- AuCsO2 [Immm, #71]: r2SCANh volume 24.5 Å³/atom
- Ba2ScReO6 [Fm-3m]: GGA-PBE volume 13.8 Å³/atom
- MoBr2F [Immm]: r2SCAN+rVV10 volume 24.0 Å³/atom
- CsNpO4 [Pbam], no spin: r²SCAN volume 18.8 Å³/atom
- Co2KS3 [Cmcm, #63]: r²SCAN volume 22.1 Å³/atom
- Au4Ca3Cd [Im-3m, #229]: r²SCAN volume 22.4 Å³/atom
- Ca2Ni3Si6 [Cmmm, #65]: r²SCAN volume 15.5 Å³/atom
- CoCl [F-43m]: r2SCAN+rVV10 volume 18.7 Å³/atom
- B6ReTi2 [P-6m2, #187]: GGA-PBE volume 9.2 Å³/atom
- InSr2Tl [Fm-3m, #225], spin-restricted: r²SCAN volume 33.6 Å³/atom
- Cs2HfSe3 [Cmcm]: r²SCAN volume 37.6 Å³/atom
- AuO4P [C2/c, #15]: r²SCAN volume 14.2 Å³/atom